Computed values

- tetragonal CuMgAuSiTe4 [I-4]: AMSET without the carriers' screening of phonons (r²SCAN's bands fitted to HSE06's, with spin-orbit coupling) polar optical phonon (POP) fraction of intrinsic hole scattering at 600 K 95 %, best-to-worst-axis S²σ ratio at 600 K from AMSET, at the hole concentration that maximises the best-axis S²σ 1.2, peak thermoelectric power factor (PF) for holes along the most favorable axis calculated with AMSET at 600 K 22.8 μW/(cm K²), hole conductivity σp from AMSET (10¹⁹ holes/cm³, 600 K) 82 S/cm, hole mobility at p = 10¹⁹ cm⁻³ and 600 K (AMSET) 51 cm²/(V s)
- TbCrGeO5 [Pbam], gap: own, wavelength: 589, thickness: 500: r²SCAN+U with independent particles and r²SCAN+U's gap, where absorption reaches 1 per μm (remark: by direct transitions alone, 0.27 eV above the indirect gap) E(α = 1 μm⁻¹) 3.70 eV
- cubic Li2PdIn (331) surface [F-43m]: PBEsol surface energy γ 0.94 J m⁻²
- trigonal Sc3SbSe2 [P-3m1]: r²SCAN, for the best-conducting or the mean polarisation (remark: above a zero of ε1 at 1.38 eV that is too damped to count) energy of the first plasmon for the polarisation of highest conductivity or averaged over polarisations 17.45 eV